{"compound": "OCl2", "space_group": "I41/amd", "system": "at 2 GPa", "method": "EV93", "CBM effective mass [m_e]": 0.99}
{"compound": "ZrMn6GaSi5", "space_group": "P-6m2", "method": "HSE", "remark": "doubtful", "formation energy from the elements [eV per atom]": -0.14}